Calculations on a neutral sulfur vacancy (site 3 of 5) in trigonal Hf2Zr2NbS10 (space group P-3m1) (cell size N_atoms = 45) with LDA yield a density of states within about 0.4 eV of the Fermi energy of 0.355 states/eV per atom. With r2SCAN, we obtain for a tetragonal ordered Rb0.8K0.2I(110) slab (space group I4/mmm) (14.5 Å thin film) an electron affinity (EA) of 1.30 eV. Calculations on calcium-site scandium in tetragonal CaPdF4 (space group I4/mcm) (1 out of 4) with mBEEF (remark: doubtful: it includes the strain energy of another functional's geometry) yield an energy of substitution of 0.09 eV. Calculations on orthorhombic CuAu3Ag2In4Sn2 (space group Fmm2) with r2SCAN+SOC yield a density of states within about 0.4 eV of the Fermi energy of 0.344 states/eV per atom. With HSE06, we obtain for a trigonal Zr6CO2(10-10) slab (space group P-31m) (19.5 Å thin film) a computed VBM–CBM gap of 0.00 eV. With PBEsol+DMFT, we obtain for ScMnAsO (space group P4/nmm) a largest long-lived d-shell local moment in the paramagnetic state of 1.996 μ_B and a largest instantaneous d-shell magnetic moment of 2.665 μ_B. Calculations on orthorhombic SrLaCo (space group Cmcm) with PET-OMat-S (machine-learned potential) yield a minimum optical phonon frequency ω_min at the Γ point (imaginary modes negative) of 43.08 cm^-1. Calculations on tetragonal MnGaGe (space group I4/mmm) with PBEsol yield a density of states within about 0.4 eV of the Fermi energy of 0.572 states/eV per atom, a spin polarisation in the vicinity of the Fermi level of -42.21 % and a maximum local spin moment of 1.731 μ_B. In experiments on MnGaGe (Cu2Sb type, P4/nmm), the ordered moment is 1.66 μB (for Mn, M(I) site).